First-principles data

| formula | space group | case | theory | γ_surf [J/m2] |
|---|---|---|---|---|
| Cl6 In1 Rb1 Sn1 | P312 | (11-20) facet, film thickness 7.0 Å | DFT-r2SCAN | 0.06 |